Simulation summary

Calculations on SrCaSn (F-43m) with PET-OMAD-S (machine-learned potential) yield a lowest optical phonon at the zone centre (negative if imaginary) of 119.3 cm⁻¹.

Calculations on the (010) surface of Rh4NiZn (C2/m) (3.9 Å film) with r2SCAN+rVV10 yield a surface energy of 2.77 J/m².

Calculations on C substituting for O in Zr4O (Pm-3m) (1 in 7) with PBEsol yield a substitution energy of 4.11 eV.

With HSE06, we obtain for a nanosheet of MnTa2F12 an electron affinity of 3.63 eV.

With TASK, we obtain for Pd5Ag3 (Fmmm) a density of states within about 0.4 eV of the Fermi level of 0.723 states/eV per atom.

With HSE12, we obtain for the (110) surface of YNb2Ru3 (P4/mmm) (8.9 Å film) a density of states within about 0.2 eV of the Fermi level of 0.493 states/eV per atom.

Calculations on NiPdZn10 (Imm2) with SevenNet-l3i5 (machine-learned potential) yield a shear modulus (Hill average) of 17.77 GPa, a Young's modulus (Hill average) of 50.33 GPa, a highest zone-centre vibration of the computed cell of 203.5 cm⁻¹, an energy of mixing from PdZn5 and NiZn5 in the P-62m structure of 2.841 meV/atom, a Poisson's ratio (Hill average) of 0.416 and a longitudinal speed of sound in a polycrystal of 3.937 km/s.

With r2SCAN, we obtain for AgHg2GaSe2S2 (Fmm2) a bulk modulus of 57 GPa.

Calculations on Te substituting for Se in GeSe2 (C2/m) (1 in 24) with r2SCAN+D3(BJ) yield a substitution energy of 0.47 eV.

Calculations on the Sr3Ni3Ga4(11-20) surface (R3m) (film thickness 10.3 Å) with r2SCAN yield a mean distance to the nearest neighbour of 2.569 Å, a distance between the film's outermost nuclei of 9.388 Å and a shortest distance between two atoms of 2.293 Å.

Calculations on LiCuZnHfS4 (P222) with PBEsol yield a static dielectric constant of 9.5.

Calculations on the TiCrC(11-20) surface (R3m) (film thickness 7.4 Å) with MS-B86bl yield a density of states within about 0.2 eV of the Fermi level of 0.696 states/eV per atom.

With PBEsol, we obtain for C substituting for N (7-fold site) in Li4Sr3Si2N6 (C2/m) (1 in 18) a computed widest gap near the Fermi level of 1.397 eV and a computed gap between filled and empty levels of 0.120 eV.

Calculations on the point defect In_Cr in CrMnO4 (Cmcm) (1 out of 6) with r2SCAN (remark: not the ground state) yield a net spin moment of the cell of 27 μB and a largest spin moment on one atom of 3.685 μB.

Calculations on the GeSiCSn(010) surface (Pmm2) (film thickness 16.9 Å) with r2SCAN yield a mean distance to the nearest neighbour of 2.203 Å, a distance between the film's outermost nuclei of 16.25 Å and a shortest distance between two atoms of 1.933 Å.

Calculations on Mg3WRh4 (I4/mmm) with PBEsol yield an elastic constant C33 of 226.9 GPa, an elastic constant C44 of 93.01 GPa, a Poisson's ratio (Hill average) of 0.280, a longitudinal speed of sound in a polycrystal of 5.385 km/s, a transverse speed of sound in a polycrystal of 2.974 km/s and an elastic Debye temperature of 404.1 K.

Calculations on Hg substituting for Ga (site 2 of 2) in CdGa4O7 (C2/c) (1 in 8) with GAM yield a net spin moment of the cell of 1 μB and a largest spin moment on one atom of 0.410 μB.

With LDA, we obtain for the point defect Nb_Hf (12-fold site) in Hf6VAs2 (P31m) (1 out of 18) (remark: doubtful: it includes the strain energy of another functional's geometry) a substitution energy of 0.08 eV.

Calculations on NbV2C2 (R-3m) with r2SCAN (remark: without LO-TO splitting) yield a highest zone-center phonon of 625 cm⁻¹.

With mBEEF, we obtain for HfWSi (Pnma) (remark: doubtful: it includes the strain energy of another functional's geometry) a formation energy of -0.57 eV per atom.

With HSE06, we obtain for the point defect V_N⁰ (site 2 of 3) in ZrTi7N8 (Cmmm) (periodic cell with 32 atoms) a density of states within about 0.4 eV of the Fermi level of 0.335 states/eV per atom.

With vdW-DF3-opt1, we obtain for the point defect Sb_Si in Ti3C2Si (P63/mmc) (1 out of 8) (remark: doubtful: it includes the strain energy of another functional's geometry) a substitution energy of 0.46 eV.

With PBEsol, we obtain for the point defect V_Pt⁰ in BaPtZn3 (I4mm) (periodic cell with 25 atoms) a density of states within about 0.4 eV of the Fermi level of 0.508 states/eV per atom.

Calculations on In5AlAs4P2 (P1) with PET-OMAD-S (machine-learned potential) yield a formation energy of -0.24 eV per atom.

Calculations on the point defect F_Cl in Na2H4BO4Cl (P4/nmm) (1 out of 4) with LDA (remark: doubtful: it includes the strain energy of another functional's geometry) yield a substitution energy of -1.50 eV.

Calculations on In6CPN (P-1) with r2SCAN yield a volume of 19.6 Å³ per atom.

With PBEsol, we obtain for the BaAg2In2(100) surface (P4/nmm) (film thickness 4.8 Å) (remark: doubtful: the cells may differ in a second way, such as a distortion that only some of them made, so their differences needn't come from the stated change) a surface energy of 0.71 J/m².

Calculations on the GaB3N3P(11-20) surface (P3m1) (film thickness 4.3 Å) with r2SCAN yield a surface energy of 0.74 J/m².

With vdW-DF-cx, we obtain for the (100) surface of Ca2LaIr (Pnma) (7.5 Å film) a surface energy of 0.95 J/m².

With PBEsol+U, we obtain for the AgCoF4(010) surface (Cmmm) (film thickness 7.2 Å) (remark: not the ground state) a magnetic moment of 0.67 μB per atom.

With MACE-MPA-0 (machine-learned potential), we obtain for Co8In (I4/mmm) a bulk modulus of 170 GPa.

With r2SCAN, we obtain for L12 MgPt3 a lattice constant a of 3.929 Å, a density of 16.69 g/cm³, a mean distance to the nearest neighbour of 2.778 Å and a shortest distance between two atoms of 2.778 Å. Experiment gives it a = 3.906 Å (Cu3Au type).